DFT results

LAK on r2SCAN geometries run on crystalline GaAs (F-43m) containing 6.25 Sc_Ga impurities per hundred Ga sites (1.4×10²¹ cm⁻³), periodic neutral impurities, r2SCAN lattice of the undoped host, spin-orbit coupling neglected (remark: not checked against measurements) finished: ΔEV on doping (host-core aligned) = -0.142 eV, spectral weight retained by the valence band edge = 93 %, projection of the VBM state onto Sc = 7.5 %, CBM shift upon doping, with host-core alignment = 0.127 eV, remaining spectral weight at the bottom of the conduction band = 87 %, proportion of the CBM wavefunction residing on Sc = 0.3 %
HSE06 on r2SCAN geometries run on 4H-SiC (P63mc) doped with selenium to 3.0×10²¹ cm⁻³ (6.25% of the silicon sites), ordered array of neutral impurities on quasi-cubic (k) sites, 4 nearest-neighbor C, pure host's r2SCAN lattice, local symmetry C1h, spin-orbit coupling neglected (remark: not checked against measurements; another form is close in energy, and other methods may prefer it) finished: ΔEV on doping (host-core aligned) = -0.051 eV, spectral weight retained by the valence band edge = 87 %, projection of the VBM state onto Se = 3.5 %
TASK on r2SCAN geometries run on Br-doped In2O3 (Ia-3, 4.8×10²⁰ cm⁻³, 1.04% of O sites substituted), periodic neutral impurities, r2SCAN lattice of the undoped host, spin-orbit coupling neglected (remark: not checked against measurements) finished: ΔEV on doping (host-core aligned) = -0.014 eV, spectral weight retained by the valence band edge = 97 %, projection of the VBM state onto Br = 1.2 %, CBM shift upon doping, with host-core alignment = -0.034 eV, remaining spectral weight at the bottom of the conduction band = 99 %, proportion of the CBM wavefunction residing on Br = 0.5 %
r2SCAN run on crystalline GaP (F-43m) containing 6.25 Sn_Ga impurities per hundred Ga sites (1.5×10²¹ cm⁻³), periodic neutral impurities, r2SCAN lattice of the undoped host, spin-orbit coupling neglected (remark: not checked against measurements) finished: ΔEV on doping (host-core aligned) = -0.068 eV, spectral weight retained by the valence band edge = 99 %, projection of the VBM state onto Sn = 1.5 %, CBM shift upon doping, with host-core alignment = -0.138 eV, remaining spectral weight at the bottom of the conduction band = 95 %, proportion of the CBM wavefunction residing on Sn = 10 %